Computed values

Calculations on HgFeZr2 (P4/mmm) with DFT-PBEsol yield a volume of 18.2 Å³ per atom.
With PET-OMat-S (machine-learned potential), we obtain for MgRuSc2 (P4/mmm) (at 1.5 GPa) a volume of 20.0 Å³ per atom.
With optB88-vdW, we obtain for Cd4BeS5 (I-4) (at 2 GPa) a volume of 22.3 Å³ per atom.
With DFT-PBEsol, we obtain for CuHg2GaS4 (I-4) a volume of 21.5 Å³ per atom.
With rVV10, we obtain for ZrAl2N2 (R-3m) a volume of 12.0 Å³ per atom.
Calculations on InGa2BAs4 (R3m) (-2.4% biaxial strain in the (0001) plane) with PET-MAD-S 1.6 (machine-learned potential) yield a volume of 21.0 Å³ per atom.
Calculations on Ta3Pd (Cmmm) with PET-OMAD-S (machine-learned potential) yield a volume of 16.8 Å³ per atom.
Calculations on Ga2BN2P (Imm2) (-1% uniaxial strain along [001]) with DFT-PBEsol yield a volume of 11.5 Å³ per atom.